| Formula | Space group | Method | Incompressibility [GPa] |
|---|---|---|---|
| GeTeO5 | P21/c | r2SCAN | 143 |
| TiTaP<sub>2</sub> | R-3m | r2SCAN | 140 |
| TaNb2AuC2S | R3m | r2SCAN | 192 |
| CsNa<sub>2</sub>SrPd<sub>6</sub>B<sub>2</sub> | P6/mmm | r2SCAN | 61 |
| BaSc2Zr2C3 | P21/m | r2SCAN | 49 |
| CsLiZn<sub>10</sub>Al<sub>2</sub> | I4/m | r²SCAN+rVV10 | 70 |
| KSr<sub>2</sub>GdSn<sub>12</sub>O<sub>16</sub> | P3 | r2SCAN | 33 |
| TiTcSi | P-62m | LDA | 231 |
| CaCoPt<sub>4</sub>AuSn | P4/mmm | r2SCAN | 150 |
| AgV<sub>2</sub>O<sub>6</sub> | Pbcn | r²SCAN+U | 125 |
| In<sub>12</sub>Ga<sub>4</sub>BiP<sub>15</sub> | I-43m | r2SCAN | 69 |
| ReSeS | P-1 | r²SCAN+rVV10 | 56 |